Computed values

With r²SCAN molecular dynamics, we obtain for one impact of a neutral 50 eV Ar atom on (100) face of TiN with no adsorbed species (normally incident, impact parameters 1.08 Å (N, at the top) and 1.12 Å (Ti, 0.2 Å below the top), 0 K, depth zero at the highest host atom, positive inward, negative outward) (remark: one trajectory, not a mean) a net potential-energy increase ΔEp after 361.9 fs of 14.80 eV.